Computed values

B2GP-PLYP-D3(BJ)//ωB97X-D3(BJ) predicts that the gas-phase dissociation Hf(NCO)4 → Hf(NCO)3 + NCO (remark: not checked against measurements) has a bond dissociation energy at 0 K of 5.73 eV. PBE0-D3(BJ)//ωB97X-D3(BJ) predicts that the vapor-phase elimination of atomic F from BiF2 to give BiF (remark: not checked against measurements) has a bond dissociation energy at 0 K of 3.71 eV. ωB97M-V//ωB97X-D3(BJ) predicts that the gas-phase dissociation AlMe2(nBu) → AlMe2 + nBu (remark: not checked against measurements) has a bond dissociation energy at 0 K of 3.46 eV. B2GP-PLYP-D3(BJ)//ωB97X-D3(BJ) predicts that bond scission in a free AsH2(OH) molecule to form AsH2 and OH (remark: not checked against measurements) has a bond dissociation energy at 0 K of 3.23 eV. r2SCAN-D4//ωB97X-D3(BJ) predicts that the vapor-phase elimination of atomic F from CrF4 to give CrF3 (remark: not checked against measurements) has a bond dissociation energy at 0 K of 4.36 eV. ωB97M-V//ωB97X-D3(BJ) gives bond scission in a free P(SH)3 molecule to form P(SH)2 and SH (remark: not checked against measurements) a bond dissociation energy at 0 K of 2.62 eV. r2SCAN-D4//ωB97X-D3(BJ) gives the gas-phase dissociation CF3CH2CH3 → CH3CH2CF2 + F (parent molecule: 1,1,1-trifluoropropane) (remark: not checked against measurements) a bond dissociation energy at 0 K of 5.30 eV. CCSD(T)//ωB97X-D3(BJ) gives the gas-phase dissociation TeF5 → TeF4 + F (remark: not checked against measurements) a bond dissociation energy at 0 K of 1.72 eV. CCSD(T)//ωB97X-D3(BJ) gives bond scission in a free MoCl(CO) molecule to form MoCl and CO (remark: not checked against measurements) a bond dissociation energy at 0 K of 1.41 eV. ωB97M-V//ωB97X-D3(BJ) predicts that the vapor-phase elimination of atomic H from BHI2 to give BI2 (remark: not checked against measurements) has a bond dissociation energy at 0 K of 4.38 eV. CCSD(T)//ωB97X-D3(BJ) gives the gas-phase dissociation BMe2(OH2) → BMe(OH2) + CH3 (remark: not checked against measurements; a ligand is only loosely held, with no true bond) a bond dissociation energy at 0 K of 3.07 eV. PBE0-D3(BJ)//ωB97X-D3(BJ) predicts that the gas-phase dissociation InMe(SH) → In(SH) + CH3 (remark: not checked against measurements) has a bond dissociation energy at 0 K of 0.86 eV.